Calculated properties

With MACE-MPA-0 (machine-learned potential), we obtain for NaLiCo2O4 (space group P2/m) (remark: without LO-TO splitting) a highest Γ-point phonon frequency of 532 cm^-1.

Calculations on ordered Cd₀.₅Zn₀.₅Te (space group P3m1) (-2% uniaxial strain along [11-20]) with MACE-MPA-0 (machine-learned potential) (remark: without LO-TO splitting) yield a highest Γ-point phonon frequency of 157 cm^-1.